{"compound": "MoSSe", "system": "sheet, +3% biaxial strain in its plane", "method": "vdW-DF-cx", "remark": "doubtful", "ionization potential (IP) [eV]": 5.2}
{"compound": "ordered SnSe₀.₂₅S₁.₇₅", "system": "free-standing 2D crystal", "method": "PBE", "remark": "doubtful", "ionization potential (IP) [eV]": 6.6}
{"compound": "ordered AlTe₀.₅Se₀.₅", "system": "free-standing 2D crystal", "method": "PBEsol", "remark": "doubtful", "ionization potential (IP) [eV]": 5.2}
{"compound": "indium(II) selenide (InSe)", "system": "free-standing 2D crystal, -0.75% in-plane biaxial strain", "method": "LDA", "ionization potential (IP) [eV]": 6.1}
{"compound": "ordered WSe₁.₅Te₀.₅", "system": "free-standing 2D crystal", "method": "rSCAN", "remark": "doubtful", "ionization potential (IP) [eV]": 5.4}
{"compound": "ordered W₀.₅Mo₀.₅S₂", "system": "free-standing 2D crystal, in-plane uniaxial ε = +1.5%, ⊥ shortest lattice translation", "method": "revPBE+SOC", "ionization potential (IP) [eV]": 5.6}
{"compound": "Ge₂InS₅Sb", "system": "free-standing 2D crystal, +1.2% in-plane biaxial strain", "method": "r2SCAN", "remark": "doubtful", "ionization potential (IP) [eV]": 5.6}
{"compound": "S₆SnTiZr", "system": "free-standing 2D crystal", "method": "HSE03", "ionization potential (IP) [eV]": 6.9}
{"compound": "arsenic(III) telluride (As₂Te₃)", "system": "free-standing 2D crystal, uniaxial strain εxx = +1.5%, x ∥ shortest lattice vector", "method": "PBE", "ionization potential (IP) [eV]": 4.7}
{"compound": "SbScSeTe₂", "system": "free-standing 2D crystal", "method": "PBE", "remark": "doubtful", "ionization potential (IP) [eV]": 5.1}
{"compound": "boron monophosphide (BP)", "system": "free-standing 2D crystal", "method": "r2SCAN+rVV10", "ionization potential (IP) [eV]": 5.3}
{"compound": "W2MoTe2SSe3", "system": "sheet, +1.5% biaxial strain in its plane", "method": "PBE", "remark": "doubtful", "ionization potential (IP) [eV]": 5.0}